DFT results

Within r2SCAN, a carbon–germanium defect pair (C$_\text{O}$–Ge$_\text{Ga}$) in β-Ga$_{2}$O$_{3}$ (space group C2/m, No. 12) (defect charge 0, O site with CN = 3 and Ga site with CN = 4, C1 point symmetry) is found to have a d(C–Ge) at the defect of 1.830 Å and a net μ$_{spin}$ of 1 μB.